DFT results

cleavage of the Ge–Ge bond in the Ge cluster model Ge(GeH3)2(OH)-GeH3 by aqueous NH2O⁻, 1 M etchant, 3 more waters treated explicitly, associative channel by LC-ωPBE-D3(BJ)/SMD//B3LYP-D4 (remark: this method missed its lab check) → ΔG(separated reactants → reactant complex) at 25 °C 2.7 kJ/mol, Gibbs free energy of the first transition state (Ge-O bond formation and H transfer) relative to the separated reactants at 25 °C 25.0 kJ/mol, free energy of intermediate 1 (adduct) at 25 °C with respect to the separated reactants 19.2 kJ/mol, free energy of intermediate 2, with the bond cleaved and a new group on the centre, relative to the isolated reactants at 25 °C 67.4 kJ/mol, Gibbs free energy of TS3 (H transfer) relative to the separated reactants at 25 °C 89.6 kJ/mol, relative Gibbs energy of the post-reaction complex (25 °C, separated reactants as zero) 11.3 kJ/mol
amorphous In-Ga oxide (In:Ga = 1:5), O vacancy holding one H (charge -1; with two electrons trapped on metals) by DFT-r2SCAN (remark: not checked against measurements; a learned potential made the glass; with the core hole its sign may differ; some sites may ionize in a larger cell; some sites aren't minima in HSE06; some sites include a lasting rearrangement of the glass; most sites are probably less stable than at charge +1) → 1σ of the initial-state O 1s ΔBE across 29 sites (mean over O within 4 Å of the defect, vs. the same atoms without the defect) 0.08 eV
amorphous In-Ga oxide (In:Ga = 3:1), H atom (of a hydroxyl; nearest O at 0.984 and 2.61 Å; its O has Ga at 1.95 Å (which has 6 O), In at 2.18 Å (6 O); H at 1.48 Å) at two interstitial H from a split H2 (charge 0; as one H on metal and a hydroxyl; the metals nearest to either H are In at 1.9 Å, In at 2.4 Å, Ga at 2.4 Å, In at 2.5 Å and In at 2.9 Å) by DFT-r2SCAN (remark: such values missed their lab check, which had only other elements; a learned potential made the glass) → C_Q(²H) 0.240 MHz, η (EFG) 0.12
a-GaZnO (Ga:Zn = 2:1), O atom (bonded to 3 Ga at 1.84 to 1.96 Å), defect-free, melt-quenched sample 8 by HSE06 on r2SCAN geometries (remark: such values missed their lab check; a learned potential made the glass) → ¹⁷O quadrupole coupling constant (C_Q) 4.96 MHz
perovskite SrTiO3 with 1 Bi for Sr and 1 Na for Sr in 8 formula units, lowest arrangement found, stress-free, space group Pmm2, pseudocubic axes a ≤ b ≤ c by DFT (LDA) (remark: not checked against measurements; functionals give different space groups; omits the quantum motion that keeps real SrTiO3 non-polar; includes local shifts around the defects) → average polar displacement of Ti along a 0.000 Å, polar displacement parallel to b averaged over titanium sites 0.000 Å, polar displacement parallel to c averaged over titanium sites 0.097 Å
a free-standing (111) film of 6 cation layers cut from polar orthorhombic (Pca21) ZrO2, polar axis c, with 1 × (OH⁻ added on the positive face and H⁺ added on the negative face), doped with 1 Sr for Zr and 1 O vacancy per 46 Å² cell, dopants in the middle layers by LDA on r2SCAN+rVV10 geometries (remark: not checked against measurements; the doped film is only metastable; sensitive to the arrangement of H; its sign can depend on which middle layer the dopants took) → ΔE_vac(doped) − ΔE_vac(undoped) with ΔE_vac taken as positive minus negative polar face 0.11 eV
Co(0001) (clean surface), surface Co atom (bonded to 9 Co, and to Si and I of the adsorbate; 0.1 Å above the adsorbate-free surface's top heavy atom; one of 2 alike) beside reacted SiI4 (split into Si (on Co) and 4 × I (on Co)), at a coverage of 1.19/nm² by PBEsol ΔSCF on r2SCAN+rVV10 geometries (remark: its lab check passed, but had no case like this; other products may be lower; about the mean of a spin-split line) → Co 2p3/2 chemical shift referenced to the substrate's own Co 2p3/2 line -0.18 eV
Al(CH3)2Cl* → Al(CH3)2* + Cl* on Al/Cu-terminated θ-CuAl2(101) by r2SCAN+rVV10//rev-vdW-DF2 (remark: this method puts whole depositions too far uphill) → reaction energy for separately adsorbed reactants and products 0.08 eV
a shorted capacitor of polar (Pca21) ZrO2 (111) between Ru(0001) electrodes, 6 cation planes thick, hcp Ru strained to fit the film, abrupt single-domain model, polarization counted from cubic fluorite, with 1/2 O added for each outermost cation at its top interface, polarized toward the top interface by LDA on r2SCAN+rVV10 geometries (remark: not checked against measurements) → change in electron barrier height at the top interface relative to the stoichiometric interface 0.32 eV
Lu substituting for W in free-standing monolayer 2H-WSe2 by r2SCAN+rVV10 (remark: a further charge may be stable) → stable defect charge q (EF = midgap) -1 e
Cu(110) (clean surface), surface Cu atom (bonded to 7 Cu, and to C of the adsorbate; 0.1 Å above the adsorbate-free surface's top heavy atom; one of 2 alike) beside the adsorbed product of the step ZnEt2 → ZnEt* + Et*, at a coverage of 0.93/nm² by PBEsol ΔSCF on r2SCAN+rVV10 geometries (remark: its lab check passed, but had no case like this; the product may have lower forms) → Cu 2p3/2 core-level binding energy relative to EF (calibrated against one experimental peak) 932.51 eV, Cu 2p3/2 chemical shift referenced to the substrate's own Cu 2p3/2 line -0.30 eV
Ru(0001) (clean), band of the symmetric N-C stretch of CH3 bonded to N (4 modes per cell) at the reacting site after the step Ti(NMe2)4 → Ti(NMe2)3* + NMe2*, 1.0 nm² per periodic cell by r2SCAN+rVV10 (remark: the product may have lower forms) → average length of the bonds undergoing the stretching vibration 1.459 Å, axial component of the bond's Cartesian interatomic force constant 18.5 eV/Å²
diffusion of the interstitial O along the coincidence interface of C54 TiSi2(001) with N-terminated wurtzite AlN(000-1), coincidence cell of 4:9 surface cells, in-plane misorientation 0.1°, AlN slab strained by 2.5% and 1.9%, a axis shortest and c axis longest by DFT-PBEsol (remark: the same calculation in r2SCAN missed its lab check; an idealized interface) → defect formation energy at the boundary minus that of the same defect in bulk TiSi2 -2.74 eV
hydroxylated α-Al2O3(0001) (15.3 bridging OH nm⁻²), reaction O-H* + O-Y(OH)2* → (O)2Y(OH)* + H2O (condensation; following O-H* + YCp3 → O-Y(C5H5)2* + CpH and then O-Y(C5H5)2* + H2O → O-Y(C5H5)(OH)* + CpH and then O-Y(C5H5)(OH)* + H2O → O-Y(OH)2* + CpH; the grafted Y is bonded to one O and two OH of the surface), A_cell = 1.37 nm² by rev-vdW-DF2//r2SCAN+rVV10 (remark: not checked against measurements) → activation energy 0.62 eV, E(TS) − E(adsorbed products) 0.01 eV, overall Ea (max. rise from any state to a later state, incl. desorption) 1.49 eV
isolated Ga adatom on a 1T-PtSe2 monolayer by rev-vdW-DF2 (remark: the same calculation in r2SCAN+rVV10 missed its lab check on barriers) → hopping barrier along the easiest diffusion direction 0.201 eV
ordered Mg0.125Zn0.875Se [F-43m], tantalum substituting for magnesium (TaMg), alloy with ordered site occupancies by DFT-HSE06 (remark: a further charge may be stable) → upper limit of the stable charge-state range 3 e, minimum stable charge q_min 0.00 e
GaN(0001), with H on three in four of the top Ga atoms, recoil ejection of N from the surface, kick along the outward normal to the N atom, which has 4 N-Ga bonds to the surface and lies 2.31 Å below the highest atom, 1.05 nm² cell at 0 K by r2SCAN molecular dynamics (remark: not checked against measurements) → estimated outward kinetic energy Ek retained by the nitrogen atom after ejection by a recoil of 11.93 eV 0.14 eV
substitutional Nb at the Ir site 0.6 Å below the Si-terminated IrSi(011) surface, b < a < c setting by rev-vdW-DF2 → height h of Nb above the top atoms of the bare surface -0.12 Å, distance of Nb from the ideal lattice position 0.48 Å, distance from the niobium atom to its nearest silicon neighbor 2.51 Å, distance from the niobium atom to its nearest iridium neighbor 2.62 Å, QTAIM charge of Nb 1.02 e, maximal displacement magnitude among host atoms 0.26 Å
SiHCl3 on CH3-covered, Si-terminated NbSi2(10-12) (CH3 coverage 7.8 nm⁻²), slab cell with a surface area of 1.53 nm² by r2SCAN+rVV10//rev-vdW-DF2 (remark: the same calculation in rev-vdW-DF2 missed its lab check on clean surfaces; the surface itself rearranges; an adsorbed state may be short-lived; may include a further rebuilding of the surface) → change in E_ads with respect to the pristine surface (positive = less strongly bound) 0.07 eV
amorphous phase of In-Ga-Zn-O with 3:1:1 cation stoichiometry, O atom (of a hydroxyl; neighbours In at 2.23 Å (which has 6 O), In at 2.24 Å (6 O), Zn at 2.34 Å (6 O); H at 0.974 Å; 0.97 Å from the defect) at interstitial H (charge +1; as a hydroxyl; nearest metals In at 2.4 Å, Zn at 2.5 Å, Zn at 2.6 Å, In at 2.6 Å and In at 2.6 Å) by HSE06 ΔSCF on r2SCAN geometries (remark: a learned potential made the glass; without the cell's charged background, about 0.2 eV higher per unit of positive charge) → O 1s binding energy relative to the average for oxygen in the defect-free film 1.09 eV
Mo(110) (clean surface), Si atom (bonded to H and Cl, and to 3 Mo of the surface) of intact adsorbed SiH3Cl, at a coverage of 0.89/nm² by r2SCAN on r2SCAN+rVV10 geometries (remark: at best metastable, as a reacted form is lower) → ground-state partial charge on Si from Bader analysis 1.59 e, atoms-in-molecules (AIM) charge on Si with the core vacancy present and its charge counted 0.57 e, ΔN_Bader of the adsorbate (core-hole state minus ground state, overestimates charge transfer) 1.50
a-InGaO (In:Ga = 1:2), O atom (bonded to 3 Ga at 1.89 to 2.05 Å), defect-free, melt-quenched sample 3 by DFT-r2SCAN (remark: such values missed their lab check; a learned potential made the glass) → ¹⁷O quadrupole coupling constant (C_Q) 5.98 MHz, η (EFG) 0.36
4H-SiC(0001) surface with each topmost Si atom terminated by one OH group, band of the Si-O stretch of OH bonded to Si (mixed with the motion of the slab's own bonds; bend of OH bonded to Si; 7 modes per cell) at the reacting site after the step O-H* + MoO2Cl2 → O-MoO2Cl* + HCl, 1.0 nm² per periodic cell by DFT-PBEsol (remark: not checked against measurements; an idealized termination; the product may have lower forms; rough, from few k-points) → per-cell infrared absorption intensity summed over x and y in the surface plane 320 km/mol
hexagonal La2O3 [P-3m1], Sr on La's site next to a vacancy of O, charge 0, spin 1/2, on the O site with 6 La at a mean 2.73 Å, about Cs symmetry, nucleus: Sr with 6 O at 2.38 to 2.87 Å, part of the defect, 5.65 Å from the atom with the most spin by DFT-HSE06 (remark: the isotropic part lacks core polarization) → a_iso(⁸⁷Sr) -20.2 MHz, axial part (A∥ − A_iso)/2 of the ⁸⁷Sr hyperfine interaction -2.95 MHz